First-principles data

clean Ru(0001) compared with amorphous SiO$_2$ with an OH density of 4.1 nm⁻², initial uptake of (diisopropylamino)silane after the inhibitor aniline (100 Pa; a layer with a one-molecule gap in each cell wherever it stays), precursor pressure of 10 Pa | transition-state theory on optB88-vdW//r²SCAN+rVV10 (no better than guessing on published processes) (remark: r2SCAN+rVV10 missed its lab check on sticking probabilities; first steps on ideal surfaces, not a film's selectivity; one patch of a glass that a learned potential made; the reference surface relaxed to a lower form; the slab has a lower form; this approach missed its lab check on selectivity; uptake on Ru(0001) may be too high) | log10 of the uptake rate ratio of Ru(0001) to SiO$_2$ at 150 °C: 0.0 | log10 of the uptake rate ratio of Ru(0001) to SiO$_2$ at 250 °C: 0.0 | log10 of the uptake rate ratio of Ru(0001) to SiO$_2$ at 350 °C: 0.1